Calculated properties

Compound; Space group; Case; Functional; Remark; Adsorption energy of HCOO by BEEF-vdW [eV]
CsAg2Te2; I4/mmm; (001)-oriented surface, slab: large; BEEF-vdW, on RPBE's structures; relaxed again to a volume 10% larger than its try's; -0.78